At the ωB97M-V/SMD//B3LYP-D4 with no outer waters level, [Ru(C2H3N3)2(H2O)4]²⁺ in aqueous solution (octahedral, singlet, ligand bound by 2 ring N, protonated at ring N ×2; ligand, in any protonation state: 1,2,4-triazole) shows an intrinsic atomic orbital charge on Ru of 0.85 e, a mean intrinsic atomic orbital charge per 1,2,4-triazole ligand of 0.27 e, a mean intrinsic atomic orbital charge per water ligand of 0.15 e and an intrinsic atomic orbital charge on the most positive H of 0.434 e.
At the ωB97M-V/SMD//B3LYP-D4 with no outer waters level, [Ru(C2H8N2)2(OH)(H2O)]²⁺ in aqueous solution (octahedral, doublet, ligand bound by 4 amine N; ligand, in any protonation state: ethylenediamine) shows an intrinsic atomic orbital charge on Ru of 1.18 e, a mean intrinsic atomic orbital charge per ethylenediamine ligand of 0.56 e, an intrinsic atomic orbital charge on the hydroxide ligand of -0.49 e, an intrinsic atomic orbital charge on the water ligand of 0.18 e, an intrinsic atomic orbital charge on the most positive H of 0.443 e and a spin population on Ru of 0.90.